First-principles data

the hexagonal KV3Si2O9 (0001) surface [#194] was studied in r2SCAN+U, where its anion-site hydrogen adsorption energy ΔE_ads equals -0.37 eV. the triclinic nickel metavanadate (001) surface [#2] (on: anion) was studied in r2SCAN+U, where its anion-site hydrogen adsorption energy ΔE_ads equals -1.06 eV. the ilmenite-type zinc metatitanate (0001) surface [#148] was studied in r2SCAN meta-GGA, where its anion-site hydrogen adsorption energy ΔE_ads equals 0.93 eV. Within r2SCAN+U, the monoclinic Fe4Ti2O9 (10-2) surface [#15] is found to have an anion-site hydrogen adsorption energy ΔE_ads of -1.61 eV. Within r2SCAN+U, the monoclinic Gd2MoO6 (42-1) surface is found to have an anion-site hydrogen adsorption energy ΔE_ads of -1.19 eV. The (11-2) surface of La2ZnNiO6 [P21/c] (on: anion) was studied in r2SCAN+U, where its anion-site hydrogen adsorption energy ΔE_ads equals -2.50 eV. the spinel zinc chromite (100) surface was studied in r2SCAN+U, where its anion-site hydrogen adsorption energy ΔE_ads equals -0.34 eV. the y-yttrium disilicate (001) surface was studied in r2SCAN meta-GGA, where its anion-site hydrogen adsorption energy ΔE_ads equals 1.39 eV.